According to r2SCAN, NaB2F7 (space group Pc) has a shear modulus μ of 5.3 GPa.

According to r2SCAN, Mo2VN3 (space group P3m1) has a shear modulus μ of 246 GPa and a modulus of elasticity in tension of 602 GPa.

At the r2SCAN level, TiNiAl (space group Cmcm) shows a shear modulus μ of 86 GPa and a modulus of elasticity in tension of 216 GPa.

According to r2SCAN, Ga3KRb (space group I4/mmm) has a shear modulus μ of 18 GPa and a modulus of elasticity in tension of 44 GPa.